Calculated properties

crystal; space group; method; result
Hf2Au2In; P42/mnm; r2SCAN meta-GGA; "gold electric field gradient (V_zz) 13.8 ×10²¹ V/m²; Au-site field-gradient asymmetry parameter 0.59; magnitude of C_Q(Au) 182 MHz; frequency of the uppermost Au NQR line 96.4 MHz"
Ca2Pd2Hg; Immm; r2SCAN meta-GGA; "mercury electric field gradient (V_zz) 36.8 ×10²¹ V/m²; Hg-site field-gradient asymmetry parameter 0.56; magnitude of C_Q(Hg) 345 MHz; frequency of the uppermost Hg NQR line 181 MHz"